Simulation summary

BaBiBO4 (space group C2/m), (001) surface, 12.8 Å film / r²SCAN+D3(BJ)-ATM / E_vac − E_VBM: 5.67 eV
TlLi2 (space group Cmcm), Cd substituting for Tl, on 1 of 12 sublattice sites / r²SCAN / substitutional energy: 0.18 eV